First-principles data

aqueous conversion of [Co(C2H7NO)(H2O)4]²⁺ (octahedral, quartet, ligand bound by 1 alcohol OH and 1 amine N, protonated at coordinated alcohol O) to [Co(C2H7NO)(H2O)5]²⁺ (octahedral, quartet, ligand bound by 1 amine N, protonated at alcohol O), balanced by liquid water; ligand, in any protonation state: ethanolamine by LC-ωPBE-D3(BJ)/SMD//B3LYP-D4 with no outer waters (remark: not checked against measurements) => standard Gibbs energy change at 25 °C 26.3 kJ/mol